Computed values

According to transition-state theory on HSE06-D3(BJ)//r2SCAN+rVV10, the reaction SiHCl3(g) → SiHCl2* + Cl* (dissociative adsorption) at the two atoms of one dimer (bare Si and bare Si) on otherwise Cl-covered Si(001)-2×1 (2.36 nm² cell) (remark: r2SCAN+rVV10 missed its lab check on barriers) has a log10 of the rate constant in s⁻¹ from the adsorbed state at 800 °C of 10.9 and a log10 of the rate constant in s⁻¹ from the adsorbed state at 1000 °C of 11.1.
According to B3LYP-D4/C-PCM, splitting of Si(CH3)2(OH)–OH (a cluster mimicking low-k organosilica) at the Si–O bond by H3PO4 under aqueous conditions (adduct-free direct pathway, 1 M etchant, 3 added explicit waters) (remark: this method missed its lab check) has a ΔG(lower → upper point) at T = 25 °C using the barrier-determining pair from ωB97M-V of 88.6 kJ mol⁻¹.
At the PBEsol at r2SCAN's lattice level, Mg on Hf's site next to N on O's site in monoclinic HfO2 (space group P21/c) (charge +2, at a 3-fold site of O, C1 symmetry, local vibrational mode: the highest of 2, mainly a stretch of O-N) (remark: its lab check passed, but had no case like this) shows a ν_harm of 1158 1/cm.
According to PBEsol, wurtzite ZnO with Na on 8.33% of the cation sites and Y on 8.33% of the cation sites (stress-free, one quasi-random Zn40Na4Y4O48 cell) (remark: not checked against measurements) has a piezoelectric coupling coefficient kt^2 of 11.8 %.
At the r²SCAN level, 4H-SiC (P63mc) with Ga on 2.08% of the Si sites (1.0×10²¹ cm⁻³) (periodic array of neutral dopants, site beside 4 C (hexagonal), at the undoped r2SCAN lattice, site symmetry 3m, no spin-orbit coupling) (remark: not checked against measurements; another form is close in energy, and other methods may prefer it) shows a Fermi level depth below the valence band maximum (undoped host, rigid-band approximation, same hole concentration) of 0.163 eV and a rigid-band DOS at EF of the host at the same p-type carrier concentration of 9.3e+21 per eV per cm³.
According to CCSD(T)//ωB97X-D3(BJ), the Mo(O2CH) + O2CH dissociation channel of the isolated Mo(O2CH)2 molecule (remark: not checked against measurements) has a bond dissociation energy (BDE) at 0 K of 5.68 eV.
At the r2SCAN+rVV10 level, the band of the symmetric N-H stretch of NH2 bonded to Al (one mode per cell) at the reacting site after the step N-H* + Hf(NEtMe)4 → N-Hf(NEtMe)3* + HNEtMe on AlN(10-10), with one NH2 on each top Al and one H on each top N (0.9 nm² cell) (remark: noisy force constants; the product may have lower forms) shows a Cartesian force constant of the bonded pair projected onto the bond axis of 41.4 eV/Å².
At the CCSD(T)//ωB97X-D3(BJ) level, the gas-phase EI fragmentation BH2Br + e⁻ → [BH2]⁺ + Br + 2e⁻ (remark: not checked against measurements) shows a thermochemical threshold at 0 K of 12.73 eV.